{"compound": "gas-phase dissociative ionization e⁻ + ZnCl(OEt) → ZnCl + OEt⁺ (rearranged) + 2 e⁻", "method": "PBE0-D3(BJ)//ωB97X-D3(BJ)", "remark": "not checked against measurements", "thermochemical threshold at 0 K [eV]": 9.69}
{"compound": "hydroxylated (0001) surface of α-Al2O3 with a bridging OH density of 15.3 nm⁻²", "system": "reaction O-H* + Hf(MeCp)2Me(OMe) → O-Hf(MeCp)2(OMe)* + CH4 (first ligand exchange), 1.37 nm² cell", "method": "transition-state theory on r2SCAN+rVV10", "remark": "this method missed its lab check on barriers", "log k (base 10, s⁻¹) referenced to the adsorbed state, T = 100 °C": -9.6, "log k (base 10, s⁻¹) referenced to the adsorbed state, T = 200 °C": -4.8, "log k (base 10, s⁻¹) referenced to the adsorbed state, T = 300 °C": -1.7, "log k (base 10, s⁻¹) referenced to the adsorbed state, T = 400 °C": 0.5}
{"compound": "rutile TiO2 supercell (16 formula units) containing 1 oxygen vacancy and 2 Al substituting for Ti", "system": "lowest arrangement found, (110) film clamped to the lattice of MoO2, space group C2, the ideal rutile cell's axes a ≤ b, single domain at 0 K and fixed strain", "method": "r2SCAN+rVV10 with PBEsol's Born charges and ε∞", "remark": "this method missed its lab check; the rutile cell can't hold a distortion that may lower it; functionals disagree on whether it's polar; for one orientation of the dopants; r2SCAN+rVV10 missed a lab check of how strain shifts anatase's soft mode; undoped rutile TiO2 comes out much too soft", "induced out-of-plane polarisation at a field of 1 MV/cm, in the softer sense [μC/cm²]": 4.52, "dielectric energy storage density under 1 MV/cm perpendicular to the film for the softer field sign [J/cm³]": 2.23}
{"compound": "amorphous 2:1:1 indium-gallium-zinc oxide", "system": "O atom (neighbours Zn at 1.86 Å (which has 3 O), In at 2.21 Å (6 O), In at 2.22 Å (5 O), In at 2.29 Å (5 O); 2.74 Å from the defect) at an O vacancy (charge +1; the missing O was bonded to 3 In and 1 Zn; nearest metals In at 2.0 Å, Zn at 2.1 Å, In at 2.3 Å, In at 2.3 Å and In at 3.7 Å)", "method": "r²SCAN", "remark": "not checked against measurements; a learned potential made the glass; it may ionize in a larger cell; this form is never the stable one in HSE06", "¹⁷O a_iso [MHz]": -77.0, "oxygen-17 principal hyperfine parameter A of smallest magnitude [MHz]": -68.0, "¹⁷O hyperfine principal value (intermediate in magnitude) [MHz]": -68.0, "principal ¹⁷O hyperfine coupling constant of largest magnitude [MHz]": -96.0}
{"compound": "bare Ru(0001) surface", "system": "reaction Ru(EtCp)(dmpd) → C14H19Ru* + H* (by C-H scission; Ru(EtCp)(dmpd) = (2,4-dimethylpentadienyl)(ethylcyclopentadienyl)ruthenium) at a full inhibitor layer of butanal (bound by butanal → C4H7O* + ½ H2; 3.8 per nm²), less one molecule per cell,, 1.57 nm² cell", "method": "rev-vdW-DF2//r2SCAN+rVV10", "remark": "not checked against measurements", "transition-state energy relative to the separated reactants [eV]": 0.05, "transition-state energy relative to the adsorbed state [eV]": 0.66, "increase in TS energy caused by the inhibitor, relative to the uninhibited surface, each at its best site [eV]": 1.22, "ΔE_rxn (separated reactants → adsorbed products) [eV]": -0.71}
{"compound": "MoP", "space_group": "P-6m2, no. 187", "system": "freestanding 1.12 nm thick membrane with (10-10) surface orientation, made, 8 atomic layers, unlike faces with the top one P-terminated, 300 K, current along [1-210]", "method": "PBEsol + non-self-consistent spin-orbit coupling on rescaled r2SCAN geometries", "remark": "not checked against measurements", "Sharvin conductance per width GSh/W at a Fermi-level offset of -0.2 eV [G₀/nm]": 8.11, "Sharvin conductance per width GSh/W at a Fermi-level offset of -0.1 eV [G₀/nm]": 7.95, "Sharvin conductance per width GSh/W at a Fermi-level offset of +0.1 eV [G₀/nm]": 7.56, "Sharvin conductance per width GSh/W at a Fermi-level offset of +0.2 eV [G₀/nm]": 7.07}
{"compound": "OH-terminated amorphous InGaZnO4 (6.9 OH nm⁻²)", "system": "surface O atom (bonded to H and In, and to Ga of the adsorbate; donating an H bond to O; 0.1 Å above the adsorbate-free surface's top heavy atom) beside reacted GaCl3 (split into Cl2Ga (on O) and Cl (on Zn)), coverage 0.86 per nm²", "method": "r2SCAN ΔSCF on r2SCAN+rVV10 geometries", "remark": "its lab check passed, but had no case like this; one small patch, and a learned potential made the glass; the surface is metastable, as it has a lower form; other products may be lower", "O 1s XPS peak position on a binding-energy scale zeroed at the adsorbate-free surface's vacuum level and calibrated with one measured line [eV]": 537.37, "O 1s binding energy shift relative to the substrate peak [eV]": 2.82, "initial-state component of the O 1s binding energy shift with respect to the substrate line [eV]": 1.56, "screening component of the substrate-referenced oxygen 1s binding-energy shift [eV]": 1.26}
{"compound": "S-decorated O vacancy near the interface of amorphous SiO2 on amorphous InGaZnO4", "system": "0.8 Å into the amorphous InGaZnO4 from interface 1", "method": "r²SCAN", "remark": "one site in one model; the glass itself may hold the carrier; includes a wider rearrangement of the stack; an unsure charge correction; the same calculation in HSE06 missed its lab check", "Fermi level above the amorphous InGaZnO4 VBM at which charge states +4 and +2 have equal formation energy [eV]": 0.80}
{"compound": "bare Co(0001) surface", "system": "(dimethylamino)trimethylsilane adsorbed, 0.84 nm² cell, gas at 10 Pa", "method": "transition-state theory on optB88-vdW//r2SCAN+rVV10", "remark": "not checked against measurements", "log10 of the fractional coverage of physisorbed or chemisorbed intact molecules in equilibrium with the gas at 250 °C, not counting reactions": -5.4}
{"compound": "0.5 ML O(3-fold hollow)/Mo(110)-(2×1)", "system": "surface Mo atom (bonded to H, O and 10 Mo, and to As of the adsorbate; 1.1 Å below the adsorbate-free surface's top heavy atom; one of 2 alike) beside reacted AsH3 (split into AsH (on Mo) and 2 × H (on Mo)), coverage 0.89 per nm²", "method": "RPBE ΔSCF on r2SCAN+rVV10 geometries", "remark": "its lab check passed, but had no case like this; other products may be lower", "Mo 3d5/2 XPS peak position on a Fermi-referenced binding-energy scale calibrated with one measured line [eV]": 228.02, "Mo 3d5/2 binding energy shift relative to the substrate peak [eV]": 0.13}
{"compound": "amorphous In-Ga-Zn oxide (In:Ga:Zn = 5:1:6)", "system": "In atom (neighbours O at 2.03, 2.07, 2.09 and 2.10 Å; nearest metal Zn at 3.23 Å; 2.64 Å from the defect) at interstitial H (charge +1; as a hydroxyl; nearest metals Zn at 2.5 Å, Zn at 2.6 Å, In at 2.6 Å, In at 2.6 Å and In at 2.8 Å)", "method": "r²SCAN", "remark": "not checked against measurements; a learned potential made the glass; without the cell's charged background, about 0.2 eV higher per unit of positive charge; with the core hole its sign may differ", "In 1s XPS binding energy shift (initial-state approximation) referenced to the mean of all In sites in the defect-free film [eV]": 0.78, "In 1s BE shift (initial state only, same atom, defective minus pristine) [eV]": 0.20}
{"compound": "gaseous PbF2⁺", "system": "doublet, cation of: lead difluoride", "method": "ωB97X-D3(BJ)", "Pb Hirshfeld charge [e]": 1.28, "Hirshfeld charge on each F atom [e]": -0.14, "Hirshfeld spin population on the Pb atom": 0.33, "Hirshfeld spin density on each fluorine atom": 0.33}
{"compound": "gas-phase reaction SiH2I2 → SiHI2 + H", "method": "a collision-limit estimate on r2SCAN-D4//PBE0-D3(BJ)", "remark": "not checked against measurements", "log10 of an upper bound on the high-pressure rate constant in s⁻¹ at 200 °C": -20.6, "log10 of an upper bound on the high-pressure rate constant in s⁻¹ at 300 °C": -14.0, "log10 of an upper bound on the high-pressure rate constant in s⁻¹ at 400 °C": -9.4}
{"compound": "adsorbed SiCl3 on bare Cu(111)", "system": "coverage 1.14 per nm², intact", "method": "r2SCAN+rVV10", "net charge of the adsorbed species by Bader partitioning [e]": -0.23, "change in work function on adsorption (ΔΦ) [eV]": 0.22, "absolute Hirshfeld spin moment of the adsorbate [Bohr magnetons]": 0.00}
{"compound": "amorphous HfO2 with 6.7 OH per nm², after adsorbing 5.0 HCl per nm²", "system": "reaction HCl(g) → HCl(surface, split or whole), 1.20 nm² cell", "method": "(RPA+rSE)@PBEsol//r2SCAN+rVV10", "remark": "not checked against measurements; a rebuilt layer, which a real surface needn't reach; one patch of a glass that a learned potential made; rSE may overbind here", "integral reaction energy at this coverage, averaged from zero coverage [eV]": -1.17}
{"compound": "interfacial Zr in the Cu(111)/N-TiN(111) coincidence interface (N-terminated TiN)", "system": "one solute atom per 0.66 nm², matched at 4:3 surface cells, rotated by 30°, TiN strained by -2.4% and -2.4%", "method": "GGA-PBEsol", "remark": "the same calculation in r2SCAN missed its lab check; an idealized interface, with no sites tried inside the TiN; the two sides sheared, so it depends on the coverage", "change in Griffith work of interfacial separation per solute atom (Rice-Wang, negative if embrittling), solute on the copper fracture surface [eV]": 2.45}
{"compound": "CH3CH2CHC adsorbed on Sc/Si-terminated ScSi(010) (axes c < a < b)", "method": "rev-vdW-DF2", "remark": "the program warned about an electronic state", "net charge of the adsorbed species by Bader analysis [e]": -2.06, "ΔΦ (after minus before adsorption) at one adsorbate per 1.16 nm² [eV]": 0.07, "harmonic ν_max of the adsorbate [cm-1]": 3010}
{"compound": "single lead adatom on suspended monolayer NbS2 (1H polytype) without defects", "system": "at the transition state for passing through", "method": "rev-vdW-DF2", "distance from the sheet's mid-plane [Å]": 0.82, "Bader effective charge of Pb, positive for electron loss [e]": 0.68, "local magnetic moment on the Pb atom from Hirshfeld partitioning [Bohr magnetons]": 0.00, "M_tot [Bohr magnetons]": 0, "nearest-neighbor Pb–S distance [Å]": 2.41, "nearest-neighbor Pb–Nb distance [Å]": 2.70}
{"compound": "single Au atom on unsupported pristine trigonal-prismatic (1H) monolayer WSe2 at 6% equibiaxial tensile strain", "system": "where it lands, in a periodic sheet of 81 atoms", "method": "HSE06+rVV10 on r2SCAN+rVV10 geometries", "E_HOMO vs. vacuum level on the side with the atom [eV]": -5.09, "energy of the lowest unoccupied state referenced to the atom-side vacuum level [eV]": -4.51}
{"compound": "Si–N bond-breaking reaction of Si(NHSiH3)3-NH2 (a cluster representing silicon nitride) with HF and HCl in water", "system": "3 further explicit waters, etchant at 1 mol/L, its parts already together, associative path", "method": "ωB97M-V/SMD//B3LYP-D4", "remark": "this method missed its lab check", "E_elec(RC) rel. to isolated reactants [kJ mol⁻¹]": -100.5, "relative electronic energy of TS1 (Si–F formation and H transfer, separated reactants set to zero) [kJ mol⁻¹]": -89.4, "electronic energy of formation of the first intermediate (adduct) from the isolated reactants [kJ mol⁻¹]": -144.8, "electronic energy ΔE of the second TS (transfer of H) measured from the separated reactants [kJ mol⁻¹]": -142.5, "INT2 (adduct) electronic energy relative to infinitely separated reactants [kJ mol⁻¹]": -169.1, "electronic energy of TS3 (Si-N bond cleavage) relative to the separated reactants [kJ mol⁻¹]": -118.8}
{"compound": "Si36O75H6 model of amorphous SiO2 with a 1:6 OH-to-Si ratio", "system": "one H2 molecule, at one cell's bottleneck, in a ring of 9 Si and 9 O atoms, centred 1.98 Å from the nearest atom of the undisturbed glass, closest contact H to H 2.04 Å", "method": "r2SCAN+rVV10", "remark": "not checked against measurements; the glass is a bond-switching model", "activation energy of permeability (peak of the lowest-barrier path across the glass, gas-phase reference) [eV]": 0.44, "migration energy Em (deepest site to the peak of the lowest-barrier path across the glass) [eV]": 0.56, "zero-point energy (ZPE) correction to the energy barrier for permeation [eV]": 0.13}
{"compound": "amorphous In-Zn oxide (In:Zn = 1:1)", "system": "O atom (neighbours Zn at 1.93 Å (which has 4 O), Zn at 1.94 Å (4 O), Zn at 1.97 Å (4 O)), defect-free, quenched sample 1, 1 eV broadening, energy scale calibrated to ZnO's measured peak", "method": "LAK with a full core hole on r2SCAN geometries", "remark": "not checked against measurements; a learned potential made the glass", "cross section at the 1st of 2 maxima in the O K-edge NEXAFS spectrum [Mb]": 1.13, "O K-edge XANES peak height (absolute cross section, 2nd of 2 peaks) [Mb]": 0.51}
{"compound": "pristine Ir(111)", "system": "O atom (bonded to S) of intact adsorbed SO2, coverage 0.98 per nm²", "method": "r2SCAN on r2SCAN+rVV10 geometries", "ground-state QTAIM charge of O [e]": -1.20, "Bader atomic charge q(O) in the core-hole final state, hole charge counted [e]": -0.76, "number of electrons gained by the adsorbate on core-hole formation from Bader analysis, which overestimates the charge transfer": 0.81}
{"compound": "product complex of the gas-phase reaction Hf(CH3O)(MeCp)2(CH3) + cyclo[NHSiH2NHSiH2] → Hf(cyclo[NSiH2NHSiH2])(MeCp)2(CH3) + CH3OH", "system": "singlet; second reactant: a molecular model of a silazane ring of two Si; surface modeled: silicon nitride", "method": "ωB97X-D3(BJ)", "distance between the Hf and O atoms whose bond is broken in the reaction [Å]": 3.69, "Hf-O Mayer bond order (bond broken by the reaction)": 0.08, "distance between the H and N atoms whose bond is broken in the reaction [Å]": 1.97, "H-N Mayer bond order (bond broken by the reaction)": 0.06, "Hf-N internuclear distance for the bond formed in going from reactants to products [Å]": 2.09, "Mayer bond order of the new Hf–N bond made by the reaction": 0.84}
{"compound": "V_O with 2 added Cl near the a-HfO2/a-In2O3 interface", "system": "0.6 Å into the amorphous In2O3 from interface 1", "method": "r²SCAN", "remark": "one site in one model; a lower structure may be missing; includes a wider rearrangement of the stack; not checked against measurements", "defect passivation energy, Cl2 molecule reference, mid-gap Fermi level of amorphous In2O3 (negative = energy released) [eV]": 0.18, "passivation reaction energy (negative if exothermic) from 2 HCl, releasing H2, Fermi level at mid-gap of amorphous In2O3 [eV]": 2.12}
{"compound": "reaction SiCl2(NH2)2(g) + e⁻ → SiCl(NH2)2⁺(g) + Cl(g) + 2e⁻", "method": "B2GP-PLYP-D3(BJ)//ωB97X-D3(BJ)", "remark": "not checked against measurements", "thermochemical threshold at 0 K [eV]": 11.01}
{"compound": "H/Si0.5Ge0.5(100)-(2×1) (1 H per dimer atom) + HCl (4.9 nm⁻²)", "system": "recoil ejection of SiCl3 from the surface, kick along the outward normal to the group SiCl3 as a whole, which has 1 Si-Ge bond to the surface and whose Si lies 1.18 Å below the highest atom, 1.22 nm² cell at 0 K", "method": "PBEsol on r2SCAN geometries", "remark": "not checked against measurements", "frozen-geometry removal energy E_rem of neutral SiCl3 [eV]": 2.79}
{"compound": "α-cristobalite SiO2(101) surface with 4.9 single silanol groups per nm²", "system": "surface O atom (bonded to H and Si, and to Ta of the adsorbate; donating an H bond to O; 0.1 Å below the adsorbate-free surface's top heavy atom) beside the adsorbed product of the step O-H* + TaCl5 → O-TaCl4* + HCl, coverage 0.61 per nm²", "method": "r2SCAN on r2SCAN+rVV10 geometries", "remark": "the product may have lower forms", "ground-state QTAIM charge of O [e]": -1.47, "Bader atomic charge q(O) in the core-hole final state, hole charge counted [e]": -0.92}
{"compound": "adsorbed SiI4 on bare Rh(111)", "system": "coverage 1.01 per nm², reacted: split into SiI (on Rh) and 3 × I (on Rh), 3 I-Si bonds opened", "method": "r2SCAN+rVV10", "remark": "this method missed its lab check", "reactive adsorption energy from the gas (negative if exothermic) [eV]": -7.64}
{"compound": "gas-phase silyl group transfer between Al(CH3)2Cl and SiH4 producing Al(SiH3)(CH3)Cl and CH4", "method": "CCSD(T)//ωB97X-D3(BJ)", "remark": "not checked against measurements", "activation enthalpy at 298 K relative to the separated reactants on the singlet surface [kJ mol⁻¹]": 151.3}
{"compound": "c-BP", "system": "substitutional Zr on the B site (Zr_B), charge +1, Zr relaxed off the site, no free-carrier scattering", "method": "HSE06 (partly with r2SCAN force constants) + T-matrix and Boltzmann transport", "remark": "the same calculation in r2SCAN missed its lab check on dopants that give free carriers; from a small supercell, whose images affect the defect strongly", "defect density threshold for 10% suppression of κph at T = 300 K [cm^-3]": 8.9e+17, "defect density threshold for 50% suppression of κph at T = 300 K [cm^-3]": 1.8e+19}
{"compound": "gaseous MoCl2Br⁺", "system": "triplet, cation of: bromodichloromolybdenum", "method": "ωB97M-V//ωB97X-D3(BJ)", "remark": "the singlet is spin-contaminated, so the true gap is probably about twice this", "singlet energy relative to the triplet (without ZPE) [eV]": 0.23}